Computed values

When Be2SnSiAs4 (space group I-4) is calculated with MS1, the electron effective mass is 0.31 m_0.
When W4Ni3 (space group Cm) is calculated with WC, the calculated band gap is 0.00 eV.